Computed values

DD-PBE0 on HSE06 geometries gives a pair made of a substitutional Ge atom and N at an interstitial site in Si (silicon) (charge 0, spin 1/2, about Cs symmetry, nucleus: Si with 1 N at 1.73 Å and 3 Si at 2.29 to 2.66 Å, with the most spin) (remark: the isotropic part lacks core polarization) a Si-29 contact hyperfine constant of -139 MHz and an anisotropic ²⁹Si hyperfine constant b (A∥ = a + 2b) of -44.6 MHz.